Computed values

Compound; System; Theory; Remark; Core-level Hf 4f7/2 binding-energy shift (relative to the substrate's own line) [eV]; Initial-state part of the Hf 4f7/2 shift (relative to the substrate's own line) [eV]; Final-state (screening) part of the Hf 4f7/2 shift (relative to the substrate's own line) [eV]
fluorinated monoclinic HfO2(-111) with a surface F density of 18.3 × 10¹⁴ cm⁻²; "surface Hf atom (bonded to 4 F and 4 O; 2.3 Å below the adsorbate-free surface's top heavy atom) beside intact adsorbed N2H4, 0.76 nm⁻² coverage"; r2SCAN ΔSCF on r2SCAN+rVV10 geometries; "its lab check passed, but had no case like this; the surface is metastable, as it has a lower form; a bond of the surface opens; less sure for a transition metal in a compound"; 0.95; 0.66; 0.29